Ba₈Pd₂Pt₃ (space group C2/m)
functional: DFT (r2SCAN)
maximum ρλ over the transport axes: 76.3 ×10⁻¹⁶ Ω m²

IrAu₂Sn₆ (space group Immm)
functional: DFT (r2SCAN)
maximum ρλ over the transport axes: 15.6 ×10⁻¹⁶ Ω m²